Simulation summary

| formula | case | theory | remark | change in ionisation energy from the bare film (from the bulk band edge, mean of both faces) [eV] |
|---|---|---|---|---|
| substrate-free ZrO₂ film 2 cation layers thick, cut parallel to the (101) plane of the tetragonal P42/nmc crystal | reference cell for hkl: 3.6 × 3.6 × 5.2 Å, adsorbate loading per face: 4 H₂O per 45 Å² | one-shot HSE06 on r2SCAN+rVV10 orbitals and geometries | not checked against measurements; sensitive to the arrangement of H | -1.60 |
| substrate-free HfO₂ film 6 cation layers thick, cut parallel to the (110) plane of the tetragonal P42/nmc crystal | reference cell for hkl: 3.6 × 3.6 × 5.2 Å, adsorbate loading per face: 2 HF per 26 Å² | r2SCAN+rVV10 | not checked against measurements; it may have no barrier to the lower form; the bare film was held to its symmetry; sensitive to the arrangement of H; only metastable | -0.83 |
| substrate-free Hf₀.₅Zr₀.₅O₂ film 8 cation layers thick, cut parallel to the (110) plane of the tetragonal P42/nmc crystal | indices in the a, b, c = 3.6, 3.6, 5.2 Å setting, Hf/Zr alternating plane by plane, after adsorption of 2 H₂O per side per 26 Å² cell | one-shot HSE06 on r2SCAN+rVV10 orbitals and geometries | not checked against measurements; it may have no barrier to the lower form; sensitive to the arrangement of H; only metastable | -1.96 |